{"compound": "MoO2F2* dissociation to MoOF2* + O* on CO/Mo(110) with 10.7 CO species/nm²", "system": "surface cell area 1.12 nm²", "method": "r2SCAN+rVV10//rev-vdW-DF2", "remark": "the same calculation in rev-vdW-DF2 missed its lab check on clean surfaces' barriers; the layer rearranges into a higher form than its reference, and a lower one may exist; any barrier to entering the layer is left out", "ETS relative to the gas-phase reactant [eV]": -1.90}
{"compound": "surface reaction SiH2I2(ads) → SiHI2(ads) + H(ads) on NiSi(111) (Ni/Si termination, Ni precoverage 7.8 nm⁻²)", "system": "surface cell area 1.16 nm²", "method": "r2SCAN+rVV10//rev-vdW-DF2", "remark": "the same calculation in rev-vdW-DF2 missed its lab check on clean surfaces' barriers; the path may rise further; only an estimate, as no saddle converged; further bonds break past the saddle; the top lies below the separated reactants or products", "ETS relative to the gas-phase reactant [eV]": -4.21}
{"compound": "reaction Ni(dmap)2* → Ni(CH3N(CH3)CH2C(CH3)O)(dmap)* + H* on Al-terminated NiAl(100)", "system": "dmap: 1-dimethylamino-2-propoxide", "method": "rev-vdW-DF2", "remark": "this method missed its lab check; the barrier may be too low, as DFT didn't follow the whole path", "ETS relative to the gas-phase reactant [eV]": -4.59}
{"compound": "dissociation of adsorbed SiH2I2 into adsorbed SiHI2 and H on the F-covered, Si-terminated TaSi2(10-12) surface (15.7 F nm⁻²)", "system": "surface cell area 1.53 nm²", "method": "optB88-vdW//rev-vdW-DF2", "remark": "the same calculation in rev-vdW-DF2 missed its lab check on clean surfaces' barriers; the layer has a lower arrangement that the search missed; the surface itself rearranges; the layer rearranges into a lower form than its reference; the search may have missed a lower arrangement of the layer; may include a further rebuilding of the surface", "ETS relative to the gas-phase reactant [eV]": 0.47}